{"formula": "YPt2B2C", "sg": "I4/mmm", "case": "neutral C_i defect, 30 atoms/cell", "xc": "HSE06", "density of states N(E) averaged over approximately EF ± 0.4 eV [states/eV per atom]": 0.191}
{"formula": "Hf2S", "sg": "P63/mmc", "case": "Mn substituting for Hf, 1 in 16", "xc": "HSE03", "density of states N(E) averaged over approximately EF ± 0.4 eV [states/eV per atom]": 0.268, "spin polarization near EF [%]": -1.00, "total spin magnetic moment of the cell [μB]": 4.539, "maximum site-projected spin moment [μB]": 4.399}